DFT results

| Crystal | Space group | System | lab value | Method | Computed E_g [eV] |
|---|---|---|---|---|---|
| SrSnTe2 | Cm | - | - | HSE06 | 1.06 |
| B1 CdS | - | +4.5% strain along [001], no Poisson relaxation | unstrained CdS (phase not stated): band gap 2.5 eV (macroscopic crystal) | PBEsol+D3(BJ) | 0.00 |
| Al2PSb | R3m | at a pressure of 1 GPa | - | SOGGA11-X | 2.75 |
| BeNaAgSiSe4 | I-4 | uniaxially strained by -0.8% along [110] | - | LDA | 1.34 |
| Ru2Ge | P-62m | - | - | optB88-vdW | 0.00 |
| CsNaPdH2 | I4mm | +1.5% biaxial (001) strain at constant perpendicular cell length | - | HSE12s | 0.80 |
| La3Mg2Ga | P-3m1 | - | - | PBEsol | 0.00 |
| Sr2HfZrO6 | I4/m | - | - | LDA | 3.75 |
| Al3P2Bi | P-4m2 | - | - | r²SCAN+D4 | 0.41 |
| In3GaAl2Sb6 | Pmm2 | - | - | HSE06 | 0.89 |
| CaWS4 | I41/a | - | - | PBEsol | 0.78 |
| Mg2Cd3Se5 | R-3m | [1-100]–[11-20] shear strain: +3.6% | - | HSE06 | 1.02 |
| YCu3Ge | P4mm | with the lattice vectors of YPt3Ge | - | WC | 0.00 |
| AlGe2Sb | I-42d | - | - | PBEsol | 0.20 |
| 2H-SnS2 | P-3m1 | +1.6% uniaxial strain along [11-20] | unstrained SnS2 (berndtite, P-3m1): band gap 2.1 eV | PBEsol+D3(BJ) | 1.15 |
| WGe2 | I4/mmm | - | - | LDA | 0.00 |
| KNa2N9 | C2/m | - | - | r²SCAN | 4.59 |
| GaB3N4 | P-43m | - | - | HSE06 | 5.00 |
| InAl3P2Sb2 | R3m | - | - | HSE06 | 1.17 |
| Ca2SrTi2O7 | I4/mmm | with the lattice vectors of Ca2SrHf2O7 | - | HSE06 | 3.04 |
| Nb2Mo2CN3 | P3m1 | - | - | r²SCAN+SOC | 0.00 |
| O | P42/mnm | at 4.5 GPa | - | GW (G0W0 from HSE06) | 6.99 |
| Cs2SCl6 | Fm-3m | - | - | AK13 | 2.74 |
| CaBiAsO6 | P312 | - | - | r²SCAN | 2.20 |
| SnN | P-62m | - | - | r²SCAN-L | 0.00 |
| Al6MoWCo4 | I4/mmm | - | - | BEEF-vdW | 0.00 |
| chalcopyrite AgInTe2 | - | uniaxially strained by +2.25% along [110] | unstrained AgInTe2 (I-42d): band gap 0.95 eV (300 K, thermal gap) | r²SCAN | 0.52 |
| RbZn2AlS4 | I-42m | - | - | DSH | 3.19 |
| Ce2N2Se | P-3m1 | - | - | r²SCAN+rVV10+SOC | 1.06 |
| Ba2MgCdZn2Se6 | C2/m | (010) biaxial strain, ε = +0.8% | - | mBJ | 2.90 |
| YCuOSe | P4/nmm | - | optical gap 2.58 eV (tetragonal, powder, direct, diffuse reflection) | HSE06 | 2.43 |
| MnOsAl | P4/nmm | uniaxially strained by +1% along [100] | - | PBEsol | 0.00 |